- GeSi5 [#10]: revPBE (remark: doubtful: it includes the strain energy of another functional's geometry) formation energy from the elements 0.0 eV/atom
- zincblende aluminum phosphide [#216]: MS2 (remark: doubtful: it includes the strain energy of another functional's geometry) formation energy from the elements -0.8 eV/atom; vs measured: formation enthalpy = -166.5 kJ/mol (single crystal, 298 K)
- HfZrTiN3 [Imm2]: PBE (remark: doubtful: it includes the strain energy of another functional's geometry) formation energy from the elements -1.8 eV/atom
- In3Sn [Fm-3m]: PBE formation energy from the elements 0.0 eV/atom
- Li2AuGa [#216]: PET-MAD-S 1.6 (machine-learned potential) formation energy from the elements -0.5 eV/atom
- Nb2SnWS4Se4 [Pmm2]: PET-OMAD-S (machine-learned potential) (remark: doubtful: it includes the strain energy of another functional's geometry) formation energy from the elements -0.6 eV/atom
- Al4SbPAs2 [Pm]: PBE formation energy from the elements -0.4 eV/atom
- ordered Hg0.5Zn0.5Se0.5Te0.5 [#156]: PET-MAD-S 1.6 (machine-learned potential) formation energy from the elements -0.5 eV/atom
- InGa5P3SbAs2 [Pm]: PBE+SOC (remark: doubtful: it includes the strain energy of another functional's geometry) formation energy from the elements -0.3 eV/atom
- Na3LiScNbN4 [Pm]: PBEsol formation energy from the elements -0.7 eV/atom
- W3S4Se2 [#8]: optB88-vdW (remark: doubtful: it includes the strain energy of another functional's geometry) formation energy from the elements -0.8 eV/atom
- TaSnSe4 [#10]: LDA (remark: doubtful: it includes the strain energy of another functional's geometry) formation energy from the elements -0.5 eV/atom